Computed values

[r2SCAN meta-GGA] CuRuO5As [P-1, triclinic]: 4p orbital population per As atom (occupied states) = 1.2, DOS-weighted average of E − E_VBM over occupied As 4p states = -7.45 eV, 2p orbital population per O atom (occupied states) = 4.9, DOS-weighted average of E − E_VBM over occupied O 2p states = -5.33 eV